Computed values

single Zn adatom at an A step (with a square microfacet) of Co(0001) / RPBE / energy at the step's foot relative to the terrace -0.393 eV
adsorbed Zr monomer at a type-B step (triangular microfacet) on Ti(0001) / PBEsol / energy at the step's foot relative to the terrace -0.976 eV